Simulation summary

According to r²SCAN, Mn4GeSe8 (R-3m) has a selenium 4p band centre (filled states only, Fermi level at zero) of -3.19 eV.
According to r²SCAN, hexagonal GaSc4GeC2 (P-6m2) has a germanium 4s band centre (filled states only, Fermi level at zero) of -7.86 eV, a number of electrons in occupied 4p states per Ge atom of 2.9, a germanium 4p band centre (filled states only, Fermi level at zero) of -1.93 eV, a number of electrons in occupied 2p states per C atom of 3.5 and a carbon 2p band centre (filled states only, Fermi level at zero) of -1.77 eV.
According to r2SCAN+rVV10, orthorhombic Am2CuKSe4 (Cmcm) has an americium 5f band centre (filled states only, Fermi level at zero) of -0.63 eV, a number of electrons in occupied 4p states per Se atom of 4.6 and a selenium 4p band centre (filled states only, Fermi level at zero) of -2.67 eV.
At the r2SCAN+rVV10 level, orthorhombic La3PS2 (Immm) shows a sulfur 3p band centre (filled states only, Fermi level at zero) of -4.50 eV.